We ran r2SCAN+rVV10 on P21/c ZrO₂ with 6.25% of the cations replaced by Mn, charge-balanced by O vacancies at 3.12% site concentration (zero pressure, one Zr₃₀Mn₂O₆₂ SQS) and found that its mean Z* of Mn is 2.44 e, its mean Z* of Zr is 5.26 e and its mean Z* of O is -2.62 e.

We ran r2SCAN+rVV10 on monoclinic (P21/c) Hf0.5Zr0.5O2 with Mn on 9.38% of the cation sites and compensating vacancies on 4.69% of the O sites (stress-free, one quasi-random Zr15Hf14Mn3O61 cell) and found that its mean Z* of Mn is 2.43 e, its mean Z* of Hf is 5.08 e, its mean Z* of Zr is 5.19 e and its mean Z* of O is -2.56 e.